crystal, symmetry, case, theory, surface energy [J/m²]
CoFe, Cmmm, "(100) slab, 8.4 Å film", MACE-MPA-0 (machine-learned potential), 2.60